Simulation summary

We ran DFT (PBEsol) on PtCu₂Al (space group R-3m) and found that its D(E) averaged from about 0.2 eV below to about 0.2 eV above EF is 0.290 states/eV per atom.
We ran DFT-LDA on SnSi2CGe2 (space group Imm2) (+2% biaxial strain in the (001) plane, other dimensions held) (remark: doubtful: the k-mesh, or the interpolation on it, may be too coarse) and found that its D(E) averaged from about 0.2 eV below to about 0.2 eV above EF is 0.216 states/eV per atom.